First-principles data

formula & space group & system & theory & remark & result & observed \\
\hline
In$_{2}$SnTe$_{2}$Se$_{2}$ & P-3m1 & - & hybrid DFT (HSE06) & - & calculated least direct gap 1.33 eV & - \\
K$_{4}$In$_{4}$Ge$_{19}$ & P-43n & - & hybrid DFT (HSE06) & - & calculated least direct gap 0.61 eV & - \\
CuGe$_{2}$ & Fm-3m & - & DFT (r2SCAN) & - & root-mean-square Fermi velocity 12.13 10⁵ m/s; plasma frequency along a 9.19 eV; plasma frequency along b 9.19 eV; plasma frequency along c 9.19 eV & - \\
LiTaW3Si8N16 & R3m & - & DFT (r2SCAN) & - & volume 10.8 Å³/atom & - \\
LaY$_{2}$GaTe$_{6}$ & Cmc2$_{1}$ & - & a learned potential, on a structure that the potential relaxed and DFT didn't & - & volume by a learned potential, on a structure that it relaxed and DFT didn't 32.58 Å³ per atom; formation energy by a learned potential, on a structure that it relaxed and DFT didn't -1.351 eV per atom; energy above rivals by a learned potential, on a structure that it relaxed and DFT didn't 58 meV per atom & - \\
NaAg$_{5}$Si$_{3}$O$_{9}$ & P2$_{1}$2$_{1}$2$_{1}$ & - & DFT (r2SCAN) & - & bulk modulus 50 GPa & - \\
RaBaCe$_{2}$As$_{4}$ & Imma & - & r2SCAN+rVV10 & - & energy of formation -1.42 eV/atom & - \\
Zr$_{2}$BeBN & P-6m2 & - & DFT (r2SCAN) & - & net moment 0.00 μB/atom & - \\
CrF$_{2}$ & P2$_{1}$/c & - & r2SCAN+U & - & density 3.81 g/cm³; energy above competing phases 14 meV/atom & density = 3.79 g/cm³ (298 K) \\
BaLaTi2O5N & P1 & - & DFT (r2SCAN) & - & energy of formation -3.21 eV/atom & - \\
ordered ZnI$_{2.5}$Cl$_{0.5}$ & P2$_{1}$/m & - & r2SCANh, of the electrons alone, at long wavelengths & - & birefringence 0.199; refractive index 1.962 & - \\
CsTlZnSiTe$_{4}$ & C2/c & - & hybrid DFT (HSE06) & - & calculated band gap 1.73 eV & - \\
Fe2Cr3O12 & Pbcn & - & r2SCAN+U & - & volume 12.3 Å³/atom & - \\
Sb$_{2}$TeSe$_{2}$ & Pnma & temperature: 600, carriers: electrons, doping: 19 & AMSET, without screening, in r2SCAN with spin-orbit coupling & - & mobility of electrons at 600 K by AMSET 15 cm²/(V s); Seebeck coefficient with 10¹⁹ electrons per cm³ at 600 K by AMSET -416 μV/K; peak power factor with electrons at 600 K by AMSET 11.9 μW/(cm K²) & - \\
YRuWO$_{6}$ & Pna2$_{1}$ & - & DFT (r2SCAN) & - & shear modulus 83 GPa; Young's modulus 216 GPa & - \\
Rb$_{2}$WO$_{3}$(TeO$_{3}$) & P2$_{1}$3 & - & hybrid DFT (HSE06) & - & volume 16.9 Å³/atom & - \\
TiCo$_{4}$In$_{11}$ & P2/m & - & DFT (r2SCAN) & - & volume 20.1 Å³/atom & - \\
LaP$_{3}$N$_{6}$ & Pbca & - & DFT (r2SCAN) & - & shear modulus 66 GPa; Young's modulus 166 GPa & - \\
KTmO$_{2}$ & R-3m & wavelength: 213, thickness: 1200, diameter: 40, bias: 3, gap: HSE06, bands: semilocal & a photodiode's simulation (drift-diffusion, with HSE06's gap and AMSET on r2SCAN's bands) & - & photodiode bandwidth 6.57 GHz; quantum efficiency at 213 nm 99 %; bandwidth-efficiency product 6.48 GHz; saturation current density 1733.8 A/cm² & - \\
Sr$_{4}$TlPb$_{3}$ & Im-3m & - & DFT (r2SCAN) & - & net moment 0.00 μB/atom & - \\
Rh3Se4 & C2/m & - & optB86b-vdW & - & net moment 0.00 μB/atom & - \\
GeSi$_{2}$ & Pmma & temperature: 300 & Boltzmann equation in PET-MAD, on a structure that the potential relaxed and DFT didn't & - & share of the lattice thermal conductivity that is tunnelling between modes at 300 K by the Boltzmann equation in a learned potential 0.35 %; share of the heat-carrying phonons' scattering that is by four-phonon collisions at 300 K by the Boltzmann equation in a learned potential 5.7 %; free path beyond which half of the heat is carried at 300 K by the Boltzmann equation in a learned potential 238.1 nm; lattice thermal conductivity along a at 300 K by the Boltzmann equation in a learned potential 53.65 W/(m K); lattice thermal conductivity along b at 300 K by the Boltzmann equation in a learned potential 52.19 W/(m K); lattice thermal conductivity along c at 300 K by the Boltzmann equation in a learned potential 22.74 W/(m K) & - \\
K$_{5}$MnZrNbO$_{5}$F$_{6}$ & P-42$_{1}$m & (001) surface & r2SCAN+rVV10 & - & surface energy 0.30 J/m2 & - \\
AgSi$_{2}$P$_{3}$ & Imm2 & (101) surface & r2SCAN+rVV10 & - & surface energy 0.88 J/m2 & - \\
ErGa & Cmcm & - & r2SCAN+rVV10 & - & shear modulus 52 GPa; Young's modulus 128 GPa & - \\
K$_{3}$AgAl$_{4}$O$_{8}$ & P2$_{1}$2$_{1}$2$_{1}$ & - & r2SCAN+rVV10 & - & energy of formation -2.66 eV/atom & - \\
CuAu-type NiPt & - & (101) surface & DFT (r2SCAN) & - & work function 4.99 eV & - \\
Bi$_{3}$SbAs$_{2}$ & Cmc2$_{1}$ & - & DFT (r2SCAN) & - & net moment 0.00 μB/atom & - \\
Fe$_{2}$Ni & P-3m1 & (01-11) surface & DFT (r2SCAN) & - & surface energy 2.21 J/m2 & - \\
LiLuZn$_{2}$Te$_{4}$ & R3m & (0001) surface & r2SCAN+rVV10 & may be polar & surface energy 0.72 J/m2 & - \\
MgTe & P63/mmc & (10-13) surface & r2SCAN+rVV10 & - & surface energy 0.57 J/m2 & - \\
Mn$_{2}$AlB$_{2}$ MAB phase & - & (010) surface & DFT (PBEsol) & - & work function 4.13 eV & - \\